Computed values

crystal  case  theory  remark  ΔE vs. 0.625 CaTiO<sub>3</sub> (perovskite) + 0.375 CaZrO<sub>3</sub> (perovskite) [meV per formula unit]
Zr-substituted perovskite CaTiO<sub>3</sub> (3 Zr on Ti sites per 8 formula units)  one quasi-random structure, cell and atomic positions fully optimized  HSE06 on r2SCAN+rVV10 geometries  not checked against measurements  75.5